crystal & space group & case & functional & computed band gap [eV] \\
\hline
PtIrW$_{2}$ & P4/mmm & (110) surface, slab thickness = 3.9 Å & HSE12s & 0.00 \\